Relaxed structures from a DFT study of these cases:
- an O vacancy with 2 La in place of 2 Hf beside it near the interface of orthorhombic HfO2(100) on amorphous SiO2
- an O vacancy near the interface of orthorhombic HfO2(100) on amorphous SiO2

They can include metastable forms and reference structures, such as a clean host or a free molecule. Learned potentials proposed many of the starting structures, and made any amorphous part.

A periodic cell (Hf48La2O173Si37, charge +3, net moment 1 μB), relaxed in r2SCAN:
260
Lattice="11.2608 0 0 0.0512 11.2991 0 0 0 25.829" pbc="T T T"
O 9.65 7.975 0.005
O 11.165 10.227 0.031
O 6.721 1.089 0.108
O 2.823 5.981 0.065
O 4.722 7.766 0.213
O 9.286 1.902 0.283
O 0.367 6.773 0.298
O 7.146 8.819 0.292
O 2.486 10.902 0.3
O 4.87 4.2 0.407
Hf 9.091 4.1 0.956
Hf 2.357 1.803 1.069
Hf 1.094 4.999 1.069
Hf 4.593 5.948 1.234
Hf 11.265 8.574 1.181
Hf 6.833 10.728 1.246
Hf 5.885 2.822 1.317
Hf 3.642 9.492 1.344
Hf 10.417 0.604 1.424
Hf 8.193 7.381 1.388
O 4.233 1.571 1.747
O 8.771 10.684 1.715
O 6.521 6.21 1.836
O 1.937 8.428 1.757
O 10.894 3.662 1.855
O 7.68 3.321 2.403
O 2.028 3.355 2.449
O 0.964 1.06 2.455
O 9.91 7.892 2.546
O 5.379 10.07 2.461
O 3.164 5.553 2.556
O 8.845 5.59 2.562
O 6.488 1.035 2.69
O 4.181 7.888 2.703
O 11.011 10.182 2.663
O 0.711 6.107 2.9
O 5.296 3.972 3.022
O 7.513 8.589 3.021
O 3.052 10.685 2.999
O 9.78 1.596 3.105
Hf 0.25 2.828 3.646
Hf 7.035 5.088 3.622
Hf 2.441 7.285 3.617
Hf 4.687 0.549 3.659
Hf 9.257 9.641 3.711
Hf 7.942 1.809 4.007
Hf 3.443 4.051 3.987
Hf 10.241 6.289 4.013
Hf 5.686 8.537 4.011
Hf 1.258 10.819 4
O 3.493 1.957 4.434
O 1.262 8.729 4.444
O 10.295 4.216 4.491
O 5.812 6.476 4.473
O 8.065 11.038 4.503
O 0.515 1.261 5.015
O 7.283 3.552 5.034
O 2.76 5.789 5.047
O 5.055 10.312 5.032
O 9.537 8.07 5.05
O 1.678 3.521 5.183
O 8.443 5.806 5.189
O 10.712 10.312 5.241
O 6.144 1.287 5.254
O 3.936 8.033 5.254
O 9.135 1.991 5.74
O 4.658 4.223 5.7
O 0.193 6.497 5.686
O 6.923 8.771 5.722
O 2.473 11.017 5.699
Hf 2.305 1.777 6.261
Hf 9.084 4.058 6.271
Hf 4.574 6.3 6.259
Hf 0.087 8.577 6.263
Hf 6.852 10.848 6.28
Hf 10.325 0.592 6.611
Hf 5.85 2.856 6.633
Hf 1.358 5.088 6.617
Hf 8.104 7.385 6.606
Hf 3.652 9.624 6.616
O 10.917 3.909 7.109
O 6.415 6.174 7.102
O 1.933 8.477 7.095
O 8.666 10.711 7.134
O 4.13 1.706 7.158
O 0.853 1.091 7.578
O 3.156 5.595 7.62
O 9.886 7.908 7.622
O 7.637 3.393 7.684
O 5.425 10.166 7.656
O 2.002 3.333 7.85
O 8.785 5.639 7.793
O 4.305 7.901 7.832
O 11.02 10.13 7.82
O 6.52 1.128 7.874
O 0.78 6.203 8.315
O 9.749 1.66 8.389
O 5.276 3.91 8.409
O 7.504 8.453 8.399
O 3.082 10.734 8.372
Hf 2.515 7.358 8.827
Hf 4.762 0.592 8.912
Hf 0.212 2.813 8.893
Hf 6.975 5.159 8.857
Hf 9.232 9.672 8.91
Hf 10.197 6.395 9.161
Hf 1.22 10.745 9.172
Hf 7.925 1.856 9.291
Hf 3.427 3.942 9.259
Hf 5.677 8.627 9.276
O 10.306 4.271 9.737
O 5.749 6.52 9.731
O 1.307 8.69 9.677
O 8.072 11.108 9.829
O 3.53 1.882 9.907
O 0.594 1.211 10.12
O 2.746 5.714 10.165
O 9.518 8.088 10.206
O 8.417 5.88 10.339
O 5.148 10.405 10.27
O 7.322 3.678 10.357
O 3.889 8.018 10.441
O 10.627 10.357 10.398
O 6.157 1.473 10.546
O 1.632 3.45 10.501
O 11.213 6.391 11.019
O 9.129 2.134 11.07
O 4.563 4.219 11.061
O 2.131 10.813 11.104
O 6.822 8.824 11.16
Hf 9.1 4.203 11.423
Hf 4.455 6.268 11.371
Hf 2.256 1.478 11.473
Hf 6.809 10.999 11.631
Hf 10.133 0.467 11.729
Hf 1.219 5.126 11.689
Hf 8.2 7.446 11.712
La 0.423 8.634 11.823
Hf 6.052 3.101 12.017
O 6.373 5.995 12.185
La 3.759 9.533 12.331
O 10.884 3.833 12.379
O 2.575 6.511 12.541
O 8.504 11.1 12.488
O 0.493 1.457 12.662
O 9.511 8.433 12.837
O 3.655 0.84 12.905
O 8.887 5.798 12.939
O 6.264 1.369 13.035
O 2.075 3.285 13.115
O 7.735 3.687 13.183
O 4.667 7.345 13.332
O 10.793 10.532 13.268
Si 0.449 2.891 13.388
O 5.575 10.438 13.369
O 4.714 3.341 13.528
Si 6.112 6.761 13.628
O 7.144 8.039 13.592
O 0.782 5.506 13.73
Si 5.027 0.648 13.813
O 2.043 9.373 13.757
Si 8.104 4.994 14.141
Si 9.938 9.415 14.063
Si 3.318 3.553 14.244
Si 2.172 6.159 14.169
O 3.229 5.077 14.719
O 6.719 5.734 14.702
O 11.14 2.783 14.833
O 11.129 8.516 14.759
Si 1.44 8.745 15.106
O 8.848 9.681 15.21
O 2.152 7.305 15.274
O 4.869 0.91 15.411
O 2.898 2.527 15.421
O 8.987 4.935 15.476
O 0.293 0.365 15.98
Si 11.014 1.865 16.152
Si 4.115 2.014 16.37
O 9.437 1.775 16.469
O 9.365 7.408 16.475
O 1.57 9.504 16.525
O 4.989 3.373 16.585
Si 9.021 8.986 16.681
Si 9.444 5.825 16.778
Si 0.445 10.505 17.117
O 10.864 5.162 17.193
O 0.562 2.674 17.286
O 7.442 3.211 17.3
O 10.282 9.748 17.385
O 7.627 9.182 17.493
O 3.659 1.511 17.845
Si 8.649 2.28 17.785
Si 6.005 3.722 17.796
Si 11.086 3.844 18.126
O 8.577 5.615 18.108
O 6.049 5.279 18.248
O 0.901 11.201 18.5
O 8.067 0.993 18.556
O 9.704 3.157 18.664
Si 7.001 8.973 18.985
O 5.561 2.809 19.059
Si 7.334 5.894 19.067
O 5.386 9.106 19.218
Si 4.226 1.94 19.324
O 0.785 4.24 19.333
O 7.319 7.457 19.419
O 1.166 6.915 19.637
Si 8.407 0.198 19.917
O 7.715 10.065 19.947
Si 0.299 10.922 19.975
O 9.985 0.044 20.068
O 4.619 0.623 20.154
O 0.414 9.348 20.23
O 3.266 2.79 20.337
Si 1.127 5.441 20.31
O 2.977 8.737 20.384
O 7.501 5.096 20.461
Si 1.464 8.201 20.583
Si 4.576 8.831 20.605
O 2.595 5.232 20.941
O 1.064 0.466 21.083
O 7.954 1.121 21.141
O 5.069 4.487 21.202
O 5.122 7.487 21.326
Si 3.555 4.027 21.364
O 0.048 5.462 21.532
Si 4.65 0.254 21.73
Si 6.577 4.696 21.716
O 4.891 9.963 21.728
O 1.114 7.784 22.128
Si 7.234 1.744 22.401
O 7.138 3.343 22.364
O 3.279 0.635 22.484
Si 1.674 0.698 22.529
O 5.778 1.06 22.551
O 6.504 5.871 22.84
Si 0.377 6.464 22.751
Si 5.421 7.067 22.85
O 3.335 3.72 22.959
O 1.31 2.155 23.17
O 4.025 6.619 23.546
O 1.239 10.893 23.628
O 8.127 1.433 23.728
O 1.53 5.833 23.711
O 10.335 6.698 23.66
O 6.014 8.291 23.751
Si 2.442 2.934 24.025
Si 2.698 6.676 24.441
O 2.269 8.247 24.831
O 3.387 1.918 24.951
Si 7.925 1.933 25.222
Si 1.136 11.065 25.216
Si 10.16 6.417 25.254
Si 5.756 8.734 25.259
O 1.956 3.515 25.506
O 7.428 3.428 25.609
O 10.689 4.771 25.552
O 5.149 10.182 25.693
O 0.621 1.237 25.761
O 8.627 5.865 25.805

A periodic cell (Hf48La2O173Si37, charge +1, net moment 1 μB), relaxed in r2SCAN:
260
Lattice="11.2608 0 0 0.0512 11.2991 0 0 0 25.829" pbc="T T T"
O 9.625 7.98 -0.001
O 11.146 10.219 0.011
O 6.71 1.075 0.121
O 2.807 5.999 0.081
O 4.708 7.762 0.206
O 9.269 1.897 0.283
O 0.317 6.745 0.295
O 7.134 8.818 0.289
O 4.845 4.191 0.429
O 2.437 10.85 0.35
Hf 9.052 4.107 0.945
Hf 2.411 1.838 0.961
Hf 1.039 4.929 0.972
Hf 4.585 5.954 1.236
Hf 11.266 8.567 1.164
Hf 5.867 2.812 1.337
Hf 6.836 10.721 1.265
Hf 10.436 0.607 1.423
Hf 8.182 7.389 1.397
Hf 3.629 9.503 1.363
O 8.775 10.68 1.718
O 4.239 1.572 1.788
O 10.85 3.666 1.841
O 6.509 6.212 1.846
O 1.93 8.408 1.753
O 0.974 1.071 2.449
O 7.676 3.32 2.402
O 2.013 3.392 2.429
O 9.909 7.896 2.535
O 5.378 10.078 2.475
O 3.229 5.567 2.606
O 8.835 5.598 2.556
O 6.499 1.031 2.7
O 4.175 7.902 2.706
O 11.02 10.179 2.651
O 0.726 6.11 2.907
O 5.308 3.94 3.05
O 7.507 8.605 3.015
O 3.059 10.671 3.026
O 9.783 1.594 3.104
Hf 0.274 2.829 3.616
Hf 7.031 5.088 3.631
Hf 2.424 7.277 3.609
Hf 4.685 0.559 3.668
Hf 9.264 9.646 3.706
Hf 7.951 1.811 4.009
Hf 3.434 4.053 3.992
Hf 10.261 6.28 3.998
Hf 5.675 8.544 4.017
Hf 1.258 10.839 3.991
O 3.484 1.956 4.444
O 1.262 8.735 4.442
O 10.3 4.212 4.483
O 5.817 6.481 4.478
O 8.071 11.041 4.504
O 0.513 1.276 5.014
O 7.288 3.554 5.038
O 9.543 8.072 5.036
O 5.054 10.317 5.044
O 2.753 5.797 5.067
O 1.679 3.527 5.184
O 8.446 5.804 5.184
O 10.712 10.321 5.234
O 6.146 1.292 5.258
O 3.944 8.038 5.258
O 9.133 1.994 5.745
O 4.658 4.228 5.706
O 0.189 6.499 5.688
O 6.929 8.779 5.711
O 2.465 11.021 5.705
Hf 2.304 1.782 6.264
Hf 9.089 4.065 6.268
Hf 4.574 6.308 6.265
Hf 0.092 8.582 6.255
Hf 6.856 10.851 6.283
Hf 10.326 0.597 6.612
Hf 5.853 2.865 6.64
Hf 1.359 5.097 6.626
Hf 8.109 7.389 6.597
Hf 3.653 9.628 6.619
O 10.92 3.912 7.109
O 6.418 6.173 7.099
O 1.935 8.478 7.091
O 8.671 10.719 7.13
O 4.131 1.715 7.16
O 0.852 1.096 7.578
O 3.162 5.595 7.632
O 9.89 7.914 7.609
O 7.643 3.404 7.685
O 5.429 10.173 7.662
O 8.789 5.648 7.792
O 4.304 7.905 7.828
O 11.021 10.134 7.818
O 6.524 1.137 7.873
O 2.004 3.339 7.855
O 0.782 6.21 8.319
O 9.755 1.671 8.387
O 5.28 3.91 8.419
O 7.507 8.455 8.363
O 3.081 10.745 8.368
Hf 2.527 7.359 8.832
Hf 4.766 0.599 8.914
Hf 0.211 2.825 8.898
Hf 6.984 5.178 8.868
Hf 9.231 9.662 8.917
Hf 10.187 6.416 9.173
Hf 1.222 10.75 9.168
Hf 7.931 1.867 9.293
Hf 3.43 3.952 9.268
Hf 5.697 8.636 9.289
O 10.309 4.283 9.739
O 5.736 6.522 9.721
O 1.313 8.698 9.661
O 8.082 11.124 9.818
O 3.531 1.885 9.91
O 0.606 1.217 10.116
O 2.747 5.72 10.174
O 9.534 8.098 10.194
O 8.413 5.901 10.348
O 5.121 10.42 10.277
O 7.322 3.684 10.355
O 3.895 8.023 10.447
O 10.633 10.37 10.396
O 6.163 1.475 10.54
O 1.634 3.456 10.501
O 11.221 6.403 11.02
O 9.137 2.139 11.066
O 4.548 4.214 11.078
O 6.861 8.86 11.057
O 2.131 10.803 11.109
Hf 9.094 4.223 11.428
Hf 4.469 6.272 11.397
Hf 2.261 1.468 11.472
Hf 6.815 10.979 11.611
Hf 10.132 0.471 11.73
Hf 1.217 5.135 11.683
Hf 8.17 7.47 11.8
La 0.452 8.649 11.81
Hf 6.057 3.108 12.017
O 6.378 5.976 12.163
O 10.891 3.837 12.368
La 3.78 9.503 12.357
O 2.533 6.561 12.53
O 8.507 11.089 12.481
O 0.499 1.469 12.656
O 9.588 8.455 12.798
O 3.65 0.835 12.91
O 8.91 5.753 12.942
O 6.269 1.368 13.024
O 2.084 3.282 13.111
O 7.743 3.66 13.173
O 4.667 7.292 13.321
O 10.811 10.567 13.285
Si 0.456 2.903 13.379
O 5.579 10.443 13.37
O 4.717 3.309 13.536
Si 6.162 6.794 13.625
O 7.247 7.936 13.576
O 0.797 5.479 13.742
Si 5.03 0.655 13.8
O 2.064 9.404 13.796
Si 9.951 9.43 14.044
Si 8.065 4.987 14.133
Si 3.322 3.561 14.234
Si 2.176 6.173 14.155
O 3.245 5.091 14.69
O 6.643 5.634 14.664
O 11.146 2.779 14.828
O 11.132 8.537 14.775
Si 1.441 8.755 15.12
O 8.861 9.704 15.194
O 2.141 7.305 15.278
O 4.869 0.923 15.405
O 2.897 2.554 15.43
O 8.956 4.94 15.478
O 0.302 0.372 15.998
Si 11.023 1.873 16.151
Si 4.123 2.033 16.36
O 9.446 1.784 16.48
O 9.362 7.413 16.478
O 5.003 3.389 16.574
O 1.562 9.499 16.554
Si 9.016 8.992 16.651
Si 9.432 5.827 16.764
Si 0.434 10.505 17.131
O 10.859 5.169 17.182
O 0.567 2.69 17.285
O 7.453 3.232 17.303
O 10.266 9.753 17.384
O 7.614 9.186 17.462
O 3.669 1.543 17.843
Si 8.656 2.299 17.79
Si 6.012 3.75 17.782
Si 11.093 3.861 18.124
O 8.591 5.617 18.116
O 6.059 5.307 18.234
O 0.875 11.208 18.518
O 8.054 1.023 18.565
O 9.716 3.168 18.673
Si 6.982 8.968 18.946
O 5.564 2.854 19.054
Si 7.343 5.906 19.064
O 5.362 9.041 19.172
Si 4.254 1.95 19.323
O 0.794 4.258 19.33
O 7.347 7.471 19.409
O 1.257 6.898 19.678
Si 8.371 0.194 19.91
O 7.64 10.085 19.914
Si 0.271 10.912 19.991
O 9.986 11.258 20.041
O 4.702 0.61 20.088
O 0.44 9.336 20.224
Si 1.148 5.423 20.349
O 3.305 2.745 20.39
O 2.998 8.766 20.442
O 7.487 5.114 20.463
Si 1.492 8.204 20.615
Si 4.607 8.814 20.6
O 2.575 5.146 21.035
O 0.946 0.493 21.119
O 7.952 1.104 21.154
O 5.065 4.478 21.225
O 5.127 7.465 21.329
Si 3.57 3.965 21.456
O 0.028 5.487 21.529
Si 4.673 0.235 21.668
Si 6.574 4.698 21.723
O 5.02 9.958 21.672
O 1.105 7.796 22.15
O 3.247 0.501 22.318
Si 7.217 1.746 22.401
O 7.165 3.347 22.35
Si 1.675 0.701 22.527
O 5.742 1.1 22.514
Si 0.359 6.473 22.766
O 6.505 5.869 22.853
Si 5.411 7.057 22.863
O 3.423 3.66 23.051
O 1.387 2.167 23.154
O 4.012 6.6 23.544
O 1.25 10.894 23.633
O 8.09 1.418 23.734
O 1.51 5.84 23.72
O 10.305 6.71 23.653
O 5.99 8.292 23.755
Si 2.527 2.843 24.132
Si 2.686 6.672 24.449
O 2.258 8.241 24.825
O 3.318 1.718 24.962
Si 7.906 1.921 25.233
Si 10.109 6.418 25.249
Si 1.135 11.062 25.22
Si 5.738 8.739 25.268
O 1.89 3.56 25.508
O 10.607 4.761 25.506
O 7.401 3.417 25.601
O 5.136 10.182 25.71
O 0.599 1.229 25.76
O 8.57 5.883 25.798

A periodic cell (Hf48La2O173Si37, charge -1, net moment 1 μB), relaxed in r2SCAN:
260
Lattice="11.2608 0 0 0.0512 11.2991 0 0 0 25.829" pbc="T T T"
O 9.63 7.961 0.005
O 11.162 10.203 0.005
O 6.704 1.051 0.11
O 2.852 6.007 0.156
O 4.916 7.633 0.21
O 9.27 1.869 0.257
O 0.327 6.747 0.313
O 7.223 8.83 0.264
O 4.853 4.125 0.394
O 2.442 10.911 0.386
Hf 2.4 1.823 0.941
Hf 9.069 4.087 0.936
Hf 1.08 4.944 0.969
Hf 3.54 9.303 1.125
Hf 11.253 8.563 1.175
Hf 5.873 2.772 1.331
Hf 4.612 5.857 1.272
Hf 6.812 10.681 1.254
Hf 10.426 0.592 1.42
Hf 8.19 7.363 1.402
O 8.763 10.677 1.722
O 4.227 1.566 1.759
O 10.863 3.645 1.816
O 6.55 6.16 1.851
O 1.849 8.392 1.882
O 0.958 1.061 2.433
O 7.676 3.289 2.388
O 2.017 3.368 2.411
O 5.333 10.021 2.4
O 8.861 5.563 2.548
O 9.902 7.875 2.543
O 3.215 5.534 2.637
O 4.153 7.85 2.635
O 11.002 10.17 2.649
O 6.468 0.993 2.692
O 0.721 6.063 2.922
O 5.297 3.959 3.005
O 7.492 8.591 2.99
O 3.031 10.63 2.995
O 9.77 1.585 3.091
Hf 4.615 0.484 3.601
Hf 0.269 2.807 3.599
Hf 7.043 5.067 3.624
Hf 2.424 7.267 3.611
Hf 9.256 9.628 3.706
Hf 7.928 1.777 4
Hf 3.426 4.025 3.996
Hf 10.268 6.254 4.004
Hf 5.64 8.527 3.959
Hf 1.27 10.802 3.968
O 3.48 1.923 4.425
O 5.805 6.458 4.448
O 10.292 4.184 4.476
O 1.244 8.715 4.473
O 8.058 11.015 4.489
O 0.512 1.251 5.004
O 7.275 3.524 5.022
O 9.533 8.051 5.037
O 5.045 10.286 5.009
O 2.742 5.767 5.083
O 1.67 3.502 5.169
O 8.438 5.778 5.173
O 3.926 8.011 5.212
O 10.687 10.305 5.225
O 6.15 1.261 5.263
O 9.125 1.967 5.725
O 4.659 4.202 5.691
O 0.172 6.474 5.699
O 6.913 8.749 5.674
O 2.455 10.999 5.699
Hf 4.567 6.289 6.245
Hf 2.289 1.761 6.251
Hf 9.083 4.032 6.257
Hf 0.082 8.579 6.261
Hf 6.845 10.82 6.263
Hf 10.326 0.575 6.611
Hf 5.848 2.83 6.627
Hf 1.36 5.076 6.623
Hf 8.097 7.376 6.583
Hf 3.641 9.601 6.602
O 4.115 1.685 7.143
O 10.912 3.888 7.097
O 6.413 6.155 7.075
O 1.935 8.433 7.073
O 8.657 10.699 7.118
O 0.848 1.101 7.592
O 3.166 5.581 7.627
O 9.882 7.894 7.609
O 5.427 10.145 7.637
O 7.631 3.381 7.668
O 2.011 3.328 7.836
O 8.78 5.627 7.777
O 4.308 7.88 7.798
O 11.02 10.134 7.804
O 6.497 1.119 7.883
O 0.778 6.169 8.318
O 7.497 8.435 8.344
O 9.722 1.663 8.358
O 5.279 3.912 8.393
O 3.087 10.668 8.35
Hf 6.974 5.159 8.849
Hf 2.518 7.346 8.817
Hf 4.729 0.577 8.896
Hf 0.202 2.802 8.882
Hf 9.237 9.645 8.905
Hf 10.178 6.387 9.16
Hf 1.229 10.756 9.228
Hf 7.917 1.839 9.29
Hf 3.437 3.955 9.258
Hf 5.686 8.629 9.267
O 1.285 8.646 9.642
O 10.267 4.241 9.715
O 5.733 6.514 9.701
O 8.065 11.096 9.795
O 3.659 1.97 9.915
O 0.383 1.213 10.178
O 2.742 5.713 10.18
O 9.516 8.064 10.187
O 7.3 3.673 10.345
O 8.402 5.877 10.341
O 5.099 10.407 10.269
O 3.893 8.019 10.425
O 10.595 10.315 10.402
O 1.621 3.428 10.455
O 6.183 1.444 10.559
O 11.208 6.351 11
O 6.853 8.842 11.04
O 9.08 2.115 11.095
O 4.568 4.249 11.081
O 1.988 10.654 11.193
Hf 2.219 1.369 11.3
Hf 9.087 4.195 11.416
Hf 4.478 6.284 11.388
Hf 6.813 10.956 11.607
Hf 10.156 0.465 11.717
Hf 1.234 5.121 11.677
Hf 8.166 7.459 11.781
La 0.445 8.615 11.795
Hf 6.038 3.073 11.993
O 6.394 6.036 12.153
O 10.896 3.821 12.353
La 3.748 9.49 12.353
O 2.547 6.577 12.522
O 8.506 11.055 12.461
O 0.538 1.436 12.669
O 3.642 0.802 12.828
O 9.594 8.418 12.807
O 8.908 5.738 12.932
O 6.256 1.356 13.042
O 2.059 3.38 13.109
O 7.708 3.663 13.169
Si 0.479 2.876 13.342
O 4.665 7.304 13.336
O 10.803 10.552 13.282
O 5.56 10.423 13.362
O 4.699 3.32 13.53
Si 6.168 6.828 13.622
O 7.26 7.959 13.582
O 0.755 5.589 13.711
Si 4.987 0.637 13.756
O 2.065 9.413 13.844
Si 9.934 9.424 14.03
Si 8.05 4.989 14.115
Si 2.157 6.212 14.149
Si 3.302 3.596 14.211
O 3.216 5.121 14.696
O 6.639 5.654 14.655
O 11.169 2.821 14.805
O 11.105 8.566 14.825
Si 1.42 8.771 15.152
O 8.828 9.698 15.173
O 2.119 7.318 15.309
O 4.806 0.902 15.369
O 2.874 2.583 15.411
O 8.942 4.949 15.47
O 0.303 0.411 15.957
Si 11.043 1.92 16.122
Si 4.091 2.024 16.322
O 9.464 1.82 16.454
O 9.347 7.422 16.509
O 5 3.36 16.562
Si 8.99 9.005 16.632
O 1.522 9.528 16.592
Si 9.414 5.83 16.758
Si 0.387 10.56 17.107
O 10.839 5.185 17.206
O 0.568 2.734 17.278
O 7.446 3.195 17.311
O 7.583 9.182 17.448
O 10.216 9.81 17.362
O 3.636 1.53 17.811
Si 8.671 2.281 17.777
Si 6 3.705 17.778
Si 11.079 3.875 18.144
O 8.558 5.59 18.098
O 6.036 5.26 18.249
O 0.711 0.053 18.472
O 8.116 0.974 18.536
O 9.708 3.155 18.678
Si 6.959 8.947 18.931
O 5.554 2.79 19.036
Si 7.324 5.878 19.06
O 5.342 9.005 19.175
Si 4.223 1.913 19.296
O 0.73 4.26 19.395
O 7.332 7.448 19.385
O 1.228 6.873 19.679
Si 8.364 0.164 19.907
O 7.613 10.066 19.9
O 0.499 9.351 19.983
Si 0.256 10.931 19.95
O 4.654 0.566 20.06
O 9.963 11.192 20.134
O 3.287 2.723 20.363
Si 1.17 5.419 20.394
O 2.997 8.72 20.442
O 7.491 5.106 20.466
Si 1.463 8.22 20.551
Si 4.601 8.775 20.614
O 2.651 5.158 20.952
O 0.955 0.446 21.106
O 7.914 1.103 21.116
O 5.092 4.394 21.205
O 5.133 7.434 21.346
Si 3.579 3.943 21.428
Si 4.654 0.213 21.649
Si 6.581 4.671 21.728
O 0.17 5.489 21.666
O 5.013 9.939 21.665
O 0.944 7.955 22.064
O 3.236 0.489 22.304
Si 7.206 1.727 22.39
O 7.198 3.329 22.35
Si 1.666 0.685 22.525
O 5.721 1.102 22.472
Si 0.402 6.614 22.818
O 6.483 5.825 22.858
Si 5.422 7.049 22.896
O 3.379 3.676 23.016
O 1.372 2.163 23.117
O 4.049 6.691 23.641
O 1.244 10.89 23.631
O 8.068 1.372 23.719
O 10.301 6.735 23.66
O 6.12 8.27 23.718
O 1.586 6.237 23.827
Si 2.504 2.847 24.111
Si 2.787 6.965 24.657
O 3.299 1.715 24.92
O 2.618 8.492 25.149
Si 7.901 1.892 25.223
Si 5.841 8.685 25.239
Si 1.15 11.052 25.223
Si 10.124 6.409 25.255
O 1.875 3.569 25.471
O 10.63 4.764 25.495
O 7.413 3.393 25.579
O 5.173 10.106 25.632
O 0.584 1.221 25.737
O 8.582 5.863 25.79
